Computed values

compound, space group, system, functional, remark, result
CuAl2 (copper dialuminide), I4/mcm, "Cl-O complex (off-center substitutional Cl at the Al site, interstitial O), θ-phase supercell with 96 lattice sites, Cl–O distance 2.80 Å, 1 shared host neighbour, 3 Al around Cl and 3 around O", RPBE on rescaled r2SCAN geometries, not checked against measurements; the lone Cl has another site of nearly the same energy; may include binding to the vacancy beside Cl; may not be converged with the k-mesh, binding energy (positive if they attract) 0.085 eV
molybdenum, Im-3m, "Mn–Mn solute pair (both atoms on Mo lattice sites), 108-site supercell, r = 4.48 Å, lattice-site spacing 4.46 Å, 2 shared neighbours of the host, ↑↑ moments", r2SCAN meta-GGA, "this method missed its lab check on indium's pairs in Cu and Ag; the functionals find different magnetic states; this functional magnetizes the host in some of these cells, perhaps spuriously", binding energy (positive if they attract) -0.010 eV
elemental ruthenium, P6_3/mmc, "Mn–Mn solute pair (both atoms on Ru lattice sites), periodic simulation cell of 96 sites", RPBE on rescaled r2SCAN geometries, the same calculation in r2SCAN missed its lab check on indium's pairs in Cu and Ag; the functionals find different magnetic states, "binding energy (of the most stable configuration found, positive if they attract) 0.039 eV"